Crystal & Case & Functional & Remark & E$_{th}$ (thermochemical, 0 K) [eV] \\
\hline
dissociative electron capture by Ga(NH$_{2}$)$_{3}$ in the gas phase giving Ga(NH$_{2}$)$_{2}$ + NH$_{2}$⁻ & - & ωB97M-V//ωB97X-D3(BJ) & not checked against measurements & 3.15 \\
the gas-phase dissociative ionization e⁻ + Rh(PF3) → Rh + PF3⁺ + 2 e⁻ & - & PBE0-D3(BJ)//ωB97X-D3(BJ) & not checked against measurements; a ground state's spin is unsure; an atom's spin-orbit lowering may be too small & 13.35 \\
the gas-phase dissociative electron attachment e⁻ + In(allyl)2 → In(allyl)⁻ + allyl & - & B2GP-PLYP-D3(BJ)//ωB97X-D3(BJ) & not checked against measurements & 0.09 \\
gas-phase dissociative electron attachment e⁻ + Ta(NEt)Cl3 → Ta(NEt)Cl2 + Cl⁻ & - & B2GP-PLYP-D3(BJ)//ωB97X-D3(BJ) & not checked against measurements & 1.48 \\
gas-phase ion-pair formation e⁻ + phenol → OPh⁺ + H⁻ + e⁻ & - & B2GP-PLYP-D3(BJ)//ωB97X-D3(BJ) & not checked against measurements & 11.65 \\
gas-phase dissociative ionization e⁻ + Ge(SiMe3)Cl3 → GeCl3 + SiMe3⁺ + 2 e⁻ & - & r²SCAN-D4//ωB97X-D3(BJ) & not checked against measurements & 9.48 \\
gas-phase dissociative ionization e⁻ + tBu → Me2C=CH2 + H⁺ + 2 e⁻ & parent molecule: tert-butyl radical & B2GP-PLYP-D3(BJ)//ωB97X-D3(BJ) & not checked against measurements & 15.06 \\
gas-phase ion-pair dissociation e⁻ + C$_{2}$H$_{5}$I → C$_{2}$H$_{5}$⁺ + I⁻ + e⁻ & parent molecule: iodoethane & B2GP-PLYP-D3(BJ)//ωB97X-D3(BJ) & not checked against measurements & 7.46 \\
gas-phase ion-pair dissociation e⁻ + SnFBr$_{2}$ → SnBr$_{2}$⁺ + F⁻ + e⁻ & - & ωB97M-V//ωB97X-D3(BJ) & not checked against measurements & 9.14 \\
gas-phase dissociative ionization e⁻ + Zr(NH2)2(NMe2)2 → Zr(NH2)2(NMe2) + NMe2⁺ + 2 e⁻ & - & r²SCAN-D4//ωB97X-D3(BJ) & not checked against measurements; a ground state's spin is unsure; the ion is taken intact, though it has a lower isomer & 12.07 \\
the gas-phase dissociative ionization e⁻ + Ti(NH2) → Ti + NH2⁺ + 2 e⁻ & - & ωB97M-V//ωB97X-D3(BJ) & not checked against measurements; a ground state's spin is unsure & 14.38 \\
the gas-phase dissociative electron attachment e⁻ + As(CF3) → As⁻ + CF3 & - & r²SCAN-D4//ωB97X-D3(BJ) & not checked against measurements & 1.43 \\
the gas-phase dissociative ionization e⁻ + MoBr2(CO) → MoBr2 + CO⁺ + 2 e⁻ & - & r²SCAN-D4//ωB97X-D3(BJ) & not checked against measurements & 15.17 \\
gas-phase dissociative electron attachment e⁻ + YH(vinyl)2 → Y(vinyl)2 + H⁻ & - & PBE0-D3(BJ)//ωB97X-D3(BJ) & not checked against measurements & 2.37 \\
gas-phase dissociative electron attachment e⁻ + GeH2(PMe3) → GeH2⁻ + PMe3 & - & r²SCAN-D4//ωB97X-D3(BJ) & not checked against measurements & 0.39 \\
GaH⁻ formation through loss of neutral PH$_{3}$ in DEA to gaseous GaH(PH$_{3}$) & - & ωB97M-V//ωB97X-D3(BJ) & not checked against measurements & 0.13 \\